Simulation summary

We ran r²SCAN on Se substituting for P (site 3 of 3) in In2NP (Cm) (1 in 9) and found that its substitution energy E_sub is -0.46 eV. When V substituting for Sn in Sr2SnO4 (P42/ncm) (1 in 4) is calculated with r²SCAN, the substitution energy E_sub is -2.53 eV. We ran PET-OMAD-S (machine-learned potential) on a Ti substitutional on Al in InAlO2 (R-3m, no. 166) (substitution level 1/7) and found that its substitution energy E_sub is -0.44 eV. When In substituting for Al in ScRhGaAl4 (P4/mmm) (1 in 16) is calculated with r²SCAN, the substitution energy E_sub is 0.66 eV. We ran HSE on Cl substituting for Se (site 1 of 4) in ZrSn3Se8 (P-1) (1 in 16) (remark: doubtful: it includes the strain energy of another functional's geometry) and found that its substitution energy E_sub is -1.03 eV. We ran WC on Sb substituting for Rh in VRh3 (Pm-3m) (1 in 24) (remark: doubtful: it includes the strain energy of another functional's geometry) and found that its substitution energy E_sub is 0.48 eV. We ran SCAN+rVV10 on a Pb substitutional on Zn in Cu2ZnSiS4 (Pmn21, no. 31) (substitution level 1/4) (remark: doubtful: it includes the strain energy of another functional's geometry) and found that its substitution energy E_sub is 1.56 eV. When an In substitutional on Al in AlN (P42/mnm, no. 136) (substitution level 1/32) is calculated with BEEF-vdW, the substitution energy E_sub is 3.72 eV. We ran TM on a Ta substitutional on Hf (site 1 of 3) in Hf3VS8 (P2/m, no. 10) (substitution level 1/6) (remark: doubtful: it includes the strain energy of another functional's geometry) and found that its substitution energy E_sub is 1.69 eV. When a Pb substitutional on Ga (site 2 of 2) in InGaSe2 (Pmm2, no. 25) (substitution level 1/8) is calculated with rVV10, the substitution energy E_sub is 1.18 eV. We ran HSE on a Be substitutional on Ga (2-fold site) in FeGa3 (P42/mnm, no. 136) (substitution level 1/24) (remark: doubtful: it includes the strain energy of another functional's geometry) and found that its substitution energy E_sub is 1.37 eV. When a Zn substitutional on Ir (8-fold site) in Ir2PtNiAl4 (P4mm, no. 99) (substitution level 1/8) is calculated with DFT-LDA (remark: doubtful: it includes the strain energy of another functional's geometry), the substitution energy E_sub is 2.10 eV. We ran PET-OMat-S (machine-learned potential) on a vanadium substitutional on Sn in A15 Nb3Sn (substitution level 1/8) and found that its substitution energy E_sub is 0.59 eV. We ran r²SCAN on a S substitutional on P in Sr2Pd4PSb3 (P-4m2, no. 115) (substitution level 1/4) and found that its substitution energy E_sub is -0.44 eV. We ran PET-MAD-S 1.6 (machine-learned potential) on a Zn substitutional on Au in Ag3AuSe2 (R32, no. 155) (substitution level 1/4) and found that its substitution energy E_sub is -0.20 eV. We ran PET-OMAD-S (machine-learned potential) on a W substitutional on Ta (site 2 of 4) in Ta2NbCN2 (Cm, no. 8) (substitution level 1/12) and found that its substitution energy E_sub is 0.49 eV.